{"compound": "MgIrLiZn", "space_group": "F222", "method": "LDA", "remark": "doubtful: it includes the strain energy of another functional's geometry", "enthalpy of mixing ΔH_mix from the I4/mmm end members MgIrZn₂ and MgIrLi₂ [meV per atom]": -51.58}
{"compound": "Mg₂Ir₂LiZn₃", "space_group": "C222", "method": "PBEsol", "remark": "doubtful: the cell and its end members may not have kept one structure", "enthalpy of mixing ΔH_mix from the I4/mmm end members MgIrZn₂ and MgIrLi₂ [meV per atom]": -26.24}